Within rev-vdW-DF2, atomic H adsorbed on Mo(110) precovered with 11.4 O per nm² (1.75 nm² cell) (remark: this method missed its lab check on clean surfaces; the layer has a lower arrangement that the search missed; the clean surface's cell may differ in width) is found to have a shift in adsorption energy vs. the clean surface (positive if weaker) of 0.27 eV.